Computed values

formula  space group  case  functional  remark  highest phonon wavenumber at q = 0 (without LO–TO splitting) [1/cm]
Sr2SnO4  P21/m  on the lattice of Sr2GeO4  GGA-PBEsol  without LO-TO splitting  758
cubic BaSrSi  F-43m  -  LDA  without LO-TO splitting  173